Calculated properties

formula & theory & spacing [Å] \\
\hline
Pd(001) on HfSiO4(101) (zircon structure) & r2SCAN+rVV10 & 2.11 \\
B-terminated W$_2$B(001) (CuAl2 structure) with a Nb(110) overlayer & r2SCAN+rVV10 & 1.41 \\
HfO$_2$(101) (tetragonal zirconia structure) with a CuAu(101) overlayer & r2SCAN+rVV10 & 1.99 \\
RuAl(110) on NaCl(001) (rock salt structure) & r2SCAN+rVV10 & 2.84 \\
YF$_3$(001) (β-YF3 structure) with an Au(001) overlayer & r2SCAN+rVV10 & 2.29 \\
SrO(110) (rock salt structure) with a Pt$_3$Sn(111) overlayer & r2SCAN+rVV10 & 2.52 \\
Cu(001) on GeO2(100) (rutile structure) & r2SCAN+rVV10 & 1.76 \\
Hf-terminated SrHfO$_3$(101) (orthorhombic perovskite structure) with a Cu(001) overlayer & r2SCAN+rVV10 & 2.13 \\